tetragonal Ca₅LaAg₄Ga₂ [P4/mmm, tetragonal], intermediate pair by TM → D(E) averaged from about 0.4 eV below to about 0.4 eV above EF 0.693 states/eV per atom
tetragonal Hf₃ZrC₂N₂ [P4mm, tetragonal], P dopant on a C site (PC) (next to 5 Hf and 1 Zr), site fraction 1/8 by DFT (PBEsol) → D(E) averaged from about 0.4 eV below to about 0.4 eV above EF 0.234 states/eV per atom